DFT results

crystal  space group  method  result
IrSn2  No. 225  r2SCAN  ΔEf -0.30 eV atom⁻¹
Mg2TiRh3  No. 164  r2SCAN  density 7.71 g/cc; energy relative to the most stable decomposition products 24 meV per atom; atomization energy per atom 4.80 eV atom⁻¹; total DOS at the Fermi energy 0.34 per eV per atom
In2Si2O7  C2/m  r²SCANh  net spin moment 0.00 μB/atom
Ni7PdSi8  P-1  r2SCAN  shear modulus 84 GPa; modulus of elasticity in tension 219 GPa